Computed values

Calculations on MgZn2O3 [Cm] with rigid-ion Morse (force field) yield an energy relative to the Imm2 order of 0.564 meV/atom.

With AM05, we obtain for TiWAl₂Co₂ [C222₁] (remark: doubtful: it includes the strain energy of another functional's geometry) an energy relative to the Imm2 order of -25.32 meV/atom.

With revPBE, we obtain for TiTaNbN₃ [C2/c] (remark: doubtful: it includes the strain energy of another functional's geometry) an energy relative to the Imm2 order of -7.238 meV/atom.

With SevenNet-0 (machine-learned potential), we obtain for CaAl₂HfO₆ [Pmma] (Pmma-type order, 33% pairs of dissimilar atoms) an energy relative to the Imm2 order of 62.42 meV/atom.

With DFT (PBEsol), we obtain for Ga₃PAs₂ [Cm] an energy relative to the Imm2 order of 2.093 meV/atom.

Calculations on Sc₂GaAl₂Sb₅ [Cm] (Cm-type order, 50% pairs of dissimilar atoms) with LAK (remark: doubtful: it includes the strain energy of another functional's geometry) yield an energy relative to the Imm2 order of 2.395 meV/atom.

With HSEsol, we obtain for MgZn2S3 [Cm] (Cm order) (remark: doubtful: it includes the strain energy of another functional's geometry) an energy relative to the Imm2 order of 3.408 meV/atom.

With PET-MAD-S 1.6 (machine-learned potential), we obtain for GaAl₂Sb₃ [Cc] an energy relative to the Imm2 order of -0.075 meV/atom.